Calculated properties

At the RPBE//rev-vdW-DF2 level, flake-C13 adsorbed on Mo(321) (flake-C13: three fused rings of six bare carbon atoms, around one that they share) (remark: the same calculation in rev-vdW-DF2 missed its lab check) shows a formation energy with CH4(g) and H2(g) as reference states of 21.36 eV.
At the r2SCAN+rVV10//rev-vdW-DF2 level, C2 on O/Ru(10-15) at an O precoverage of 14.8 atoms/nm² (slab cell with a surface area of 1.35 nm²) (remark: the same calculation in rev-vdW-DF2 missed its lab check on clean surfaces; the layer rearranges into a higher form than its reference, and a lower one may exist; the search may have missed a lower arrangement of the layer) shows a formation energy with CH4(g) and H2(g) as reference states of 5.01 eV and a ΔE_ads relative to the clean surface (positive = weaker adsorption) of 2.92 eV.
At the DD-PBE0 level, amorphous InGaZnO4 with one O atom replaced by N (at an O site originally bonded to Ga at 1.88 Å, Zn at 2.06 Å, Ga at 2.15 Å, In at 2.18 Å, Fermi level at the conduction band minimum, against ½N2 and ½O2) (remark: a learned potential made the glass; not checked against measurements, and a related check on crystals missed; one site in one model; may include the glass's own relaxation; includes a lasting rearrangement of the glass) shows a formation energy in charge state +1 of 6.03 eV.